bare NiSi(010), in the setting Pnma, whose b is the shortest axis, surface Ni atom (bonded to H and 4 Si, and to Si of the adsorbate; 0.2 Å above the adsorbate-free surface's top heavy atom) beside intact adsorbed SiH2(NEt2)2, coverage 0.44 per nm² by r2SCAN+rVV10 (remark: the thin slab distorts; the surface is metastable, as it has a lower form) => bond distance R(Ni–H) 1.59 Å, shortest Ni–Si bond 2.24 Å, longest Ni–Si bond 2.39 Å, Ni–Si(ads) bond length 2.23 Å